## Σ17 (530)[001] symmetric tilt grain boundary in CsCl-type NiAl
LAK + Landauer transport results
remark: the same calculation in r2SCAN missed its lab check on pure metals' clean boundaries
resistance-area product: 0.859 fΩ m²
R̄: 46.7 %
area-normalised Landauer conductance, G/A: 0.5436 ×10¹⁵ S/m²

## aqueous conversion of [InF2(OH)(H2O)3] (octahedral, singlet) to [InF2(OH)(H2O)4] (pentagonal bipyramidal, singlet), reaction balanced with liquid water
ωB97M-V/SMD//B3LYP-D4 with 12 explicit outer waters and a learned potential's vibrations results
remark: not checked against measurements; unsure by about 10 kJ/mol
ΔG⦵ at 25 °C: 29.0 kJ/mol

## Si0.5Ge0.5(100)-(2×1), with one F on each dimer atom, etch step (*Ge)(*Si)SiF2 + F2(g) → (*Si)SiF3 + *GeF (F2 breaking the Si-Ge back bond; once the site has reacted with 1 F2), at a site where one Si atom starts bonded to F at 1.59, F at 1.59, Si at 2.34, Ge at 2.38 Å, 1.22 nm² cell
rev-vdW-DF2//r²SCAN+rVV10 results
remark: not checked against measurements; one random arrangement of the alloy
E_ads before reaction (negative = bound): -0.09 eV
reaction energy from the separated reactants to the product: -6.62 eV
product energy relative to the isolated reactants, at the most favourable site found: -6.75 eV

## monoclinic (P21/c) Hf0.5Zr0.5O2 with Y on 6.25% of the cation sites, compensating vacancies on 1.56% of the O sites and uncompensated vacancies on 1.56% of the O sites, stress-free, one quasi-random Hf15Zr15Y2O62 cell
LDA results
remark: not checked against measurements; only r2SCAN+rVV10 found the lowest electronic state
mean strain-clamped static permittivity, electronic plus ionic: 19.2
average high-frequency dielectric constant ε∞: 5.46
lowest principal static dielectric constant at constant strain: 17.4
intermediate principal static dielectric constant at constant strain: 19.5
largest principal static relative permittivity ε^S: 20.6

## Si(100)-(2×1), with one Cl on each dimer atom, etch step Cl2(g) → Cl (near the surface, with no covalent bond to it) + Cl (on a further Si), with none of the surface's bonds parted (the first reaction of Cl2 near the Si-Ge back bond of (*Ge)SiCl3; once the site has reacted with 2 Cl2; Ge in place of three of the site's Si neighbours), 1.18 nm² cell
RPBE//r²SCAN+rVV10 results
remark: r2SCAN+rVV10 missed its lab check on barriers; a higher saddle may lie on the way; another bond may react more easily; includes the strain of a crowded layer
ΔE‡ relative to the adsorbed state: 1.93 eV
energy of the transition state relative to the isolated reactants: 2.04 eV
overall activation energy, taken as the largest climb from any state to a later one: 2.04 eV

## the reaction Ir(CH2CCH2)* → Ir* + CH2CCH2* on Ir(111)
rev-vdW-DF2 results
remark: this method missed its lab check
activation energy (Ea) relative to the adsorbed reactant state: 0.57 eV

## the gas-phase reaction ZrF(NMe2)3 → ZrF(NMe2)2 + NMe2
a collision-limit estimate on CCSD(T)//PBE0-D3(BJ) results
remark: not checked against measurements
upper bound on log10(k∞/s⁻¹) at 200 °C: -21.4
upper bound on log10(k∞/s⁻¹) at 300 °C: -14.2
upper bound on log10(k∞/s⁻¹) at 400 °C: -9.2

## amorphous oxide of Ga and Zn in the atomic ratio 1:2, Ga atom (bonded to 4 O; 3.57 Å from the defect) at an O vacancy (charge 0; the missing O was bonded to 2 Ga and 2 Zn; nearest metals Ga at 1.6 Å, Ga at 1.7 Å, Zn at 2.6 Å, Zn at 2.8 Å and Zn at 3.3 Å)
r2SCAN results
remark: such values missed their lab check; a learned potential made the glass; includes a lasting rearrangement of the glass
C_Q (e²qQ/h) of ⁷¹Ga: 18.1 MHz
quadrupolar asymmetry: 0.41

## an isolated pair of neutral Ga and Tc atoms, lowest electronic state found, positive if the Tc end is positive
scalar-relativistic r²SCAN results
electric dipole moment μ(r = 0.7 Å): 4.69 D
electric dipole moment μ(r = 0.8 Å): 4.96 D
electric dipole moment μ(r = 0.9 Å): 4.81 D
electric dipole moment μ(r = 1 Å): 4.38 D
electric dipole moment μ(r = 1.1 Å): 3.87 D
electric dipole moment μ(r = 1.2 Å): 3.38 D

## m-HfO2 (100) slab in vacuum (P21/c, 6 cation layers), HCl coverage of 1 per 27 Å² on each side
HSE06 on r²SCAN+rVV10 geometries results
remark: not checked against measurements; sensitive to the arrangement of H
absolute value of the vacuum-level discontinuity across the film: 0.01 eV
IE shift vs. bare film (from bulk Ev, avg. of both faces): 0.82 eV

## one Zn atom on free-standing monolayer 1H-MoSe2 with one Se vacancy in the upper face, where it lands from above, in a periodic sheet of 80 atoms
HSE06+rVV10 on r²SCAN+rVV10 geometries results
E_HOMO vs. vacuum level on the side with the atom: -5.59 eV
absolute LUMO level on the vacuum scale, atom side: -4.20 eV

## one Cr atom on free-standing graphene with a divacancy
rev-vdW-DF2 on r²SCAN+rVV10 geometries results
remark: not checked against measurements; leaving the opening costs more
energy barrier for passing through the monolayer from the landing site: 0.49 eV

## bare Mo(110), O atom (bonded to C, and to 3 Mo of the surface) of intact adsorbed tBuCOOH, coverage 0.89 per nm²
PBEsol ΔSCF on r²SCAN+rVV10 geometries results
remark: its lab check passed, but had no case like this
O 1s core-level binding energy relative to EF (calibrated against one experimental peak): 532.03 eV

## aqueous oxidation of the Si-C bond of SiF3-CH3 (a cluster model of a low-k organosilicate) by HO2⁻, stepwise oxidation mechanism, 3 additional explicit waters, etchant concentration 1 mol/L
ωB97M-V/C-PCM//B3LYP-D4 results
remark: this method missed its lab check; the change with temperature is unreliable; B3LYP-D4 and ωB97M-V disagree, so the saddle may be misplaced; probably too high, as this functional overestimates saddles with a long O-O bond
log10 of the per-bond transition state theory rate in s⁻¹ at 80 °C in 1 M etchant: -7.4

## a shorted capacitor of wurtzite Al0.67Sc0.33N (0001) between Ti-ended TiN(111) electrodes, 8 cation planes thick, ordered alloy with zigzag chains of the rarer cation, at -1% biaxial strain, rock-salt TiN strained to fit the film, abrupt single-domain model
RPBE on r²SCAN+rVV10 geometries results
remark: not checked against measurements; the electrode is strained by up to 6.5%
E⊥ in the film (normal to the film plane, negative if opposing P): 5.9 MV/cm

## sixth intermediate in the aqueous oxidation of the Ge-Ge bond of GeF3-GeH3 (a cluster model of germanium) by HO2⁻, 3 further explicit waters, etchant at 1 mol/L, multistep oxidation; at this point: with the bond broken and nothing in its place
ωB97M-V/SMD//B3LYP-D4 results
IAO atomic charge at the Ge centre: 0.99 e
IAO-derived partial atomic charge on the Ge being displaced: 0.82 e

## amorphous InGaZnO4, O atom (bonded to 1 In, 2 Ga and 1 Zn; 2.78 Å from the defect) at an O vacancy holding one H (charge -1; as H on metal; the missing O was bonded to 2 In, 1 Ga and 1 Zn; nearest metals Zn at 1.6 Å, Ga at 2.2 Å, In at 2.4 Å, Ga at 3.1 Å and In at 3.3 Å)
r2SCAN results
remark: such values missed their lab check; a learned potential made the glass; metals trap two of the electrons, and in HSE06 such forms are almost never as stable as charge +1
¹⁷O quadrupolar coupling constant C_Q: 2.59 MHz
quadrupolar asymmetry: 0.89

## gaseous GaCl2(NH3)⁻, singlet, in loosely held pieces, anion of: amminedichlorogallium
ωB97X-D3(BJ) results
vibrational zero-point energy: 1.028 eV
lowest harmonic vibrational frequency: 13 cm-1
highest harmonic vibrational frequency: 3593 cm-1

## Cu2O(100) with 5.6 bridging OH per nm² (a model of copper's native oxide), H2O adsorbed on a full inhibitor layer of (dimethylamino)trimethylsilane (bound by SiMe3(NMe2) + H* → SiC3H9* + C2H7N; 2.8 per nm²), 1.43 nm² cell, gas at 10 Pa
transition-state theory on optB88-vdW//r²SCAN+rVV10 results
remark: r2SCAN+rVV10 missed its lab check on layers' densities and losses
log10 θeq of the intact molecule at 250 °C, neglecting reactions: -11.2

## clean Rh(111) surface, O atom (bonded to Mo, and to Rh of the surface; one of 2 alike) of intact adsorbed MoO2Cl2, 1.01 nm⁻² coverage
r²SCAN ΔSCF on r²SCAN+rVV10 geometries results
remark: not checked against measurements; at best metastable, as a reacted form is lower
ΔBE(O 1s) vs. O bonded to Mo in MoO2Cl2(g) (adsorbate-free surface work function Φ added): -3.33 eV
initial-state component of the O 1s binding energy shift with respect to O bound to Mo in gaseous MoO2Cl2, vacuum-referenced by adding the adsorbate-free surface's work function: -0.32 eV
final-state effect on the O 1s core-electron binding energy shift from O bonded to Mo in gaseous MoO2Cl2, with energy scales aligned by adding the adsorbate-free surface's work function: -3.01 eV

## bromellite (beryllia), silicon incorporated on the beryllium sublattice (Si(Be)), defect charge of +2
PBEsol results
remark: the force constants are rough
on-site spring constant k_min of silicon in the most compliant direction: 41.2 eV/Å²
intermediate principal value of the onsite force-constant tensor Φii of the silicon atom: 46.2 eV/Å²
maximum principal value of the onsite force-constant tensor Φii of the silicon atom: 46.2 eV/Å²

## SrPd2Ge2 (I4/mmm), after r2SCAN structural relaxation
r²SCAN + Boltzmann transport with a constant mean free path results
remark: this method missed its lab check; the bands' parts of the mean Hall coefficient nearly cancel, so unequal scattering could change even its sign
low-field Hall coefficient R0 for H ∥ a at T = 295 K: 0.196 ×10⁻¹⁰ m³/C
normal Hall coefficient at 295 K in a weak magnetic field parallel to c (negative for n-type conduction): 0.770 ×10⁻¹⁰ m³/C
ordinary Hall coefficient R0 in the weak-field limit at 295 K, averaged over directions (negative for electron-like carriers): 0.387 ×10⁻¹⁰ m³/C

## MoOCl3* on the Si-terminated hexagonal MoSi2(10-11) surface
rev-vdW-DF2 results
remark: some starts fell apart, so it may be short-lived
smallest bond length between Mo of the adsorbate and Si of the surface: 2.44 Å
shortest bond between an Mo atom of the adsorbate and an Mo atom of the surface: 2.68 Å
smallest bond length between Cl of the adsorbate and Si of the surface: 2.21 Å
smallest bond length between O of the adsorbate and Si of the surface: 1.72 Å
smallest bond length between O of the adsorbate and Mo of the surface: 2.12 Å
longest molybdenum-chlorine bond length in the adsorbate: 2.60 Å

## 3C-SiC (F-43m), interstitial C, in its lowest form at each charge
HSE06 results
remark: the spin is unsure; not checked against measurements
algebraically smallest eigenvalue of Pij, the elastic dipole tensor, in the 0 charge state (positive if the crystal expands): 14.2 eV
second-largest principal component of the elastic dipole tensor for charge state 0 (positive if the defect expands the lattice): 14.2 eV
largest eigenvalue of the defect force-dipole tensor at charge 0 (positive when the defect expands the lattice): 28.2 eV